Computed values

HSE06 on r2SCAN geometries run on amorphous InGaZnO4 quenched at 3 K/ps, Zn atom (bonded to 4 O; 3.24 Å from the defect) at an O vacancy (charge +2; the missing O was bonded to 2 In, 1 Ga and 1 Zn; nearest metals In at 2.3 Å, Zn at 2.4 Å, In at 2.4 Å, Ga at 2.7 Å and Zn at 3.2 Å) (remark: such values missed their lab check; a learned potential made the glass) finished: C_Q(⁶⁷Zn) = 15.1 MHz
DFT-r2SCAN run on amorphous In-Ga-Zn-O (In:Ga:Zn = 1:1:2), Zn atom (bonded to 4 O; 3.67 Å from the defect) at an O vacancy (charge 0; the missing O was bonded to 1 In and 3 Zn; nearest metals In at 1.6 Å, Zn at 1.8 Å, Zn at 2.3 Å, Zn at 2.4 Å and Ga at 3.6 Å) (remark: such values missed their lab check; a learned potential made the glass) finished: C_Q(⁶⁷Zn) = -18.9 MHz, asymmetry ηQ of the quadrupole coupling tensor = 0.52
HSE06 on r2SCAN geometries run on amorphous In-Ga-Zn oxide (In:Ga:Zn = 1:1:4), Zn atom (bonded to 4 O and 1 H; to 4 O without the defect; 1.89 Å from the defect) at an O vacancy holding two H (charge +2; as one H on metal and a hydroxyl; the missing O was bonded to 2 Ga and 1 Zn; nearest metals Ga at 1.8 Å, Zn at 1.9 Å, Ga at 2.0 Å, Ga at 3.2 Å and Ga at 3.4 Å) (remark: such values missed their lab check; a learned potential made the glass) finished: C_Q(⁶⁷Zn) = -17.5 MHz
DFT-r2SCAN run on In-Zn-O in the amorphous phase (In:Zn at. ratio 1:3), Zn atom (bonded to 4 O at 1.99 to 2.10 Å), defect-free, quenched sample 4 (remark: such values missed their lab check; a learned potential made the glass) finished: C_Q(⁶⁷Zn) = 20.1 MHz, asymmetry ηQ of the quadrupole coupling tensor = 0.40